DFT results

1. trigonal Hf$_{3}$S$_{2}$Se$_{2}$Te$_{2}$ in P3m1: DFT-LDA cell volume per atom 23.9 Å³/atom